Q: What does LC-ωPBE give for aluminum antimonide (AlSb) in P4₂/mnm, #136 (uniaxial strain ε = -0.5% along [110])?
A: The calculated smallest direct gap is 5.416 eV, the energy relative to the unstrained cell is 0.324 meV/atom and the uniaxial stress, positive in tension is -0.300 GPa.
When unstrained AlSb (F-43m) is measured, the smallest direct gap is 2.2 eV (Gamma-point gap).

Task: estimate the HSE06 result for Fr2K2OCl2 in I4/mmm (remark: without LO-TO splitting).
Answer: highest zone-center phonon frequency 254 cm⁻¹